(2×1)-reconstructed Si(100) surface with one Si–OH and one Si–H per dimer, all Si–OH on the same side of the row, Cl atom (bonded to Si of the surface; one of 2 alike) of reacted Cl2 (split into 2 × Cl (on Si)), surface coverage 0.85 nm⁻² | PBEsol ΔSCF on r2SCAN+rVV10 geometries (remark: not checked against measurements; other products may be lower) | core-level Cl 2p3/2 binding-energy shift (relative to Cl bonded to Cl in gaseous Cl2) -4.17 eV
an O vacancy in amorphous In-Ga-Zn oxide (In:Ga:Zn = 5:1:3), 168-atom sample no. 5 | r2SCAN meta-GGA (remark: a learned potential made the glass; not checked against measurements; the RPA puts such levels lower in energy; corrected for the glass's own relaxation) | transition level below conduction band (+2/0, between each charge's most stable site) -0.59 eV
H2O2-mediated cleavage of the Sn–N bond in aqueous solution (O–O bond preserved, oxidised tin nitride surface modelled as a Sn(OH)3-NHSn(OH)3 cluster), 3 added explicit waters, c(etchant) = 1 mol/L, via initial addition of the new group to the metal | ωB97M-V/SMD//B3LYP-D4 (remark: this method missed its lab check; includes the metal's uptake of water; the metal may hold too few waters; forms with a further bridge, which can be much lower, were left out) | electronic energy of the reactant complex relative to the separated reactants -185.3 kJ/mol | electronic energy of the first transition state relative to the separated reactants (Sn-O forms, Sn-O breaks and H transfer) -83.7 kJ/mol | electronic energy of the intermediate relative to the separated reactants (with the bond whole and a new group other than water on the metal) -171.6 kJ/mol | electronic energy of the second transition state relative to the separated reactants (Sn-N breaks) -113.0 kJ/mol | electronic energy of the product complex relative to the separated reactants -170.4 kJ/mol
dissociation of adsorbed CHCCHC into 2 adsorbed CHC on Cu(111) | RPBE//rev-vdW-DF2 (remark: not checked against measurements) | reaction energy (each species adsorbed separately) 0.29 eV